r²SCAN+U run on MnFeO3 [#9] finished: heat of formation = -1.83 eV atom⁻¹
r²SCAN+rVV10 run on IrI2Br2 [P-1] finished: heat of formation = -0.25 eV atom⁻¹
r²SCAN+rVV10 run on Nb2Ni3P4 [#166] finished: heat of formation = -0.73 eV atom⁻¹
HSE06 run on Fe2MoO6 [Cmc21] finished: heat of formation = -1.75 eV atom⁻¹